Simulation summary

Compound	Space group	Functional	Result
KTlF2	P2_1/m, No. 11	r2SCAN meta-GGA	average Bader volume of K 19.8 Å³; average Bader volume of Tl 28.3 Å³; average Bader volume of F 16.4 Å³
K3ScZr2S6	C2/m, No. 12	r2SCAN meta-GGA	average Bader volume of K 19.9 Å³; average Bader volume of Sc 10.6 Å³; average Bader volume of Zr 13.6 Å³; average Bader volume of S 29.1 Å³
C3H7MgNO7	P212121	r²SCAN+rVV10	average Bader volume of N 12.1 Å³; average Bader volume of H 4.0 Å³; average Bader volume of Mg 4.6 Å³; average Bader volume of C 6.3 Å³; average Bader volume of O 16.3 Å³
Sr2TaPt7P3	I-4m2, No. 119	r2SCAN meta-GGA	average Bader volume of Sr 16.2 Å³; average Bader volume of Ta 12.1 Å³; average Bader volume of Pt 19.8 Å³; average Bader volume of P 15.9 Å³
Rb2CuHgBr5	Cmc21	r²SCAN+rVV10	average Bader volume of Rb 27.5 Å³; average Bader volume of Cu 16.4 Å³; average Bader volume of Hg 21.9 Å³; average Bader volume of Br 37.9 Å³
AuZrTe2	Amm2, No. 38	r²SCAN+rVV10	average Bader volume of Au 22.1 Å³; average Bader volume of Zr 15.2 Å³; average Bader volume of Te 30.1 Å³
RbBaCoH6	F-43m, No. 216	r2SCAN meta-GGA	average Bader volume of Rb 24.8 Å³; average Bader volume of Ba 28.1 Å³; average Bader volume of Co 11.1 Å³; average Bader volume of H 10.2 Å³
Mg6NiFeO8	Pmmm, No. 47	r²SCAN+U	average Bader volume of Mg 4.5 Å³; average Bader volume of Ni 8.6 Å³; average Bader volume of Fe 8.8 Å³; average Bader volume of O 13.2 Å³
C12H12CuN8	P-1, No. 2	r²SCAN+rVV10	average Bader volume of Cu 9.9 Å³; average Bader volume of C 10.0 Å³; average Bader volume of N 13.9 Å³; average Bader volume of H 6.2 Å³
C8H13CuN5O7	P-1	r²SCAN+rVV10	average Bader volume of Cu 10.9 Å³; average Bader volume of C 7.1 Å³; average Bader volume of O 16.5 Å³; average Bader volume of N 14.1 Å³; average Bader volume of H 3.5 Å³
ZnMoF6	P-31c, No. 163	r²SCAN+U	average Bader volume of Zn 8.5 Å³; average Bader volume of Mo 10.4 Å³; average Bader volume of F 13.9 Å³
Lu5Si3C	P6_3/mcm, No. 193	r2SCAN meta-GGA	average Bader volume of Lu 15.1 Å³; average Bader volume of Si 29.7 Å³; average Bader volume of C 16.0 Å³
C12H16F6N2O4V2	P-1, No. 2	r²SCAN+rVV10	average Bader volume of N 13.2 Å³; average Bader volume of H 3.9 Å³; average Bader volume of V 7.2 Å³; average Bader volume of C 10.5 Å³; average Bader volume of O 16.8 Å³; average Bader volume of F 14.8 Å³
Sr2Au3In4Bi	P-4m2, No. 115	r2SCAN meta-GGA	average Bader volume of Sr 21.3 Å³; average Bader volume of Au 30.9 Å³; average Bader volume of In 24.4 Å³; average Bader volume of Bi 31.9 Å³
Na6AgBr8	Fm-3m, No. 225	r²SCAN+rVV10	average Bader volume of Na 9.4 Å³; average Bader volume of Ag 18.1 Å³; average Bader volume of Br 40.3 Å³
Lu2Co2Al	Immm, No. 71	r2SCAN meta-GGA	average Bader volume of Lu 15.4 Å³; average Bader volume of Co 21.1 Å³; average Bader volume of Al 14.3 Å³